DFT results

cubic perovskite CsCaF$_{3}$
functional: DD-RSH-CAM with spin-orbit coupling
calculated minimum direct energy gap less the fundamental gap with the dielectric-dependent range-separated hybrid DD-RSH-CAM: 0.00 eV

hexagonal In$_{2}$TeSe$_{2}$ (P6$_{1}$, no. 169)
functional: DD-RSH-CAM with spin-orbit coupling
calculated minimum direct energy gap less the fundamental gap with the dielectric-dependent range-separated hybrid DD-RSH-CAM: 0.00 eV

hexagonal Li$_{6}$BiH$_{2}$I (P6$_{3}$/mmc, no. 194)
functional: DD-RSH-CAM with spin-orbit coupling
calculated minimum direct energy gap less the fundamental gap with the dielectric-dependent range-separated hybrid DD-RSH-CAM: 0.16 eV

orthorhombic LaBiO$_{2}$Te (Cmcm, no. 63)
functional: DD-RSH-CAM with spin-orbit coupling
calculated minimum direct energy gap less the fundamental gap with the dielectric-dependent range-separated hybrid DD-RSH-CAM: 0.21 eV

orthorhombic Rb$_{2}$InAlH$_{4}$ (Pmma, no. 51)
functional: DD-RSH-CAM with spin-orbit coupling
calculated minimum direct energy gap less the fundamental gap with the dielectric-dependent range-separated hybrid DD-RSH-CAM: 0.00 eV

CsCl-type RbCl
functional: DD-RSH-CAM with spin-orbit coupling
calculated minimum direct energy gap less the fundamental gap with the dielectric-dependent range-separated hybrid DD-RSH-CAM: 0.04 eV

orthorhombic ZnGeF$_{6}$ (Pnn2, no. 34)
functional: DD-RSH-CAM with spin-orbit coupling
calculated minimum direct energy gap less the fundamental gap with the dielectric-dependent range-separated hybrid DD-RSH-CAM: 0.02 eV

CsZn4P3 (R-3m)
functional: DD-RSH-CAM with spin-orbit coupling
calculated minimum direct energy gap less the fundamental gap with the dielectric-dependent range-separated hybrid DD-RSH-CAM: 0.27 eV

tetragonal RbAgC$_{2}$ (P4$_{2}$/mmc, no. 131)
functional: DD-RSH-CAM with spin-orbit coupling
calculated minimum direct energy gap less the fundamental gap with the dielectric-dependent range-separated hybrid DD-RSH-CAM: 0.00 eV

rhombohedral Ca$_{2}$AsCl (R-3m, no. 166)
functional: DD-RSH-CAM with spin-orbit coupling
calculated minimum direct energy gap less the fundamental gap with the dielectric-dependent range-separated hybrid DD-RSH-CAM: 0.00 eV

orthorhombic Rb$_{2}$TlInH$_{4}$ (Amm2, no. 38)
functional: DD-RSH-CAM with spin-orbit coupling
calculated minimum direct energy gap less the fundamental gap with the dielectric-dependent range-separated hybrid DD-RSH-CAM: 0.02 eV

monoclinic Sr$_{3}$Ga$_{2}$P$_{4}$ (C2/c, no. 15)
functional: DD-RSH-CAM with spin-orbit coupling
calculated minimum direct energy gap less the fundamental gap with the dielectric-dependent range-separated hybrid DD-RSH-CAM: 0.08 eV

orthorhombic K$_{2}$BaSrAs$_{2}$ (Pmn2$_{1}$, no. 31)
functional: DD-RSH-CAM with spin-orbit coupling
calculated minimum direct energy gap less the fundamental gap with the dielectric-dependent range-separated hybrid DD-RSH-CAM: 0.00 eV

cubic Ca$_{2}$Si
functional: DD-RSH-CAM
calculated minimum direct energy gap less the fundamental gap with the dielectric-dependent range-separated hybrid DD-RSH-CAM: 0.04 eV

rock-salt CsF
functional: DD-RSH-CAM with spin-orbit coupling
calculated minimum direct energy gap less the fundamental gap with the dielectric-dependent range-separated hybrid DD-RSH-CAM: 0.24 eV

tetragonal LiAgI$_{2}$ (I4$_{1}$/amd, no. 141)
functional: DD-RSH-CAM with spin-orbit coupling
calculated minimum direct energy gap less the fundamental gap with the dielectric-dependent range-separated hybrid DD-RSH-CAM: 0.70 eV

TlGaSe2-type TlInS$_{2}$
functional: DD-RSH-CAM with spin-orbit coupling
calculated minimum direct energy gap less the fundamental gap with the dielectric-dependent range-separated hybrid DD-RSH-CAM: 0.00 eV

Ga4SeS5 (P1)
functional: DD-RSH-CAM with spin-orbit coupling
calculated minimum direct energy gap less the fundamental gap with the dielectric-dependent range-separated hybrid DD-RSH-CAM: 0.00 eV

Ca2Y2Te5 (R-3m)
functional: DD-RSH-CAM with spin-orbit coupling
calculated minimum direct energy gap less the fundamental gap with the dielectric-dependent range-separated hybrid DD-RSH-CAM: 0.75 eV

orthorhombic LaAuSeS (Pbcm, no. 57)
functional: DD-RSH-CAM with spin-orbit coupling
calculated minimum direct energy gap less the fundamental gap with the dielectric-dependent range-separated hybrid DD-RSH-CAM: 0.12 eV

CaHfF6 (Fm-3m)
functional: DD-RSH-CAM with spin-orbit coupling
calculated minimum direct energy gap less the fundamental gap with the dielectric-dependent range-separated hybrid DD-RSH-CAM: 0.00 eV

triclinic Be$_{4}$In$_{3}$Al$_{5}$S$_{16}$ (P1, no. 1)
functional: DD-RSH-CAM with spin-orbit coupling
calculated minimum direct energy gap less the fundamental gap with the dielectric-dependent range-separated hybrid DD-RSH-CAM: 0.00 eV

BaAgP (P63/mmc)
functional: DD-RSH-CAM with spin-orbit coupling
calculated minimum direct energy gap less the fundamental gap with the dielectric-dependent range-separated hybrid DD-RSH-CAM: 0.38 eV

hexagonal NaLiTe (P6$_{3}$mc, no. 186)
functional: DD-RSH-CAM with spin-orbit coupling
calculated minimum direct energy gap less the fundamental gap with the dielectric-dependent range-separated hybrid DD-RSH-CAM: 0.00 eV